GGA-PBEsol run on hexagonal Zr3NiCu2Al3(10-10) surface in #189, 11.2 Å slab finished: surface energy = 2.20 J/m²
GGA-PBEsol run on Na2AgPO4 in I-42m, (100) surface, 7.2 Å film finished: surface energy = 0.84 J/m²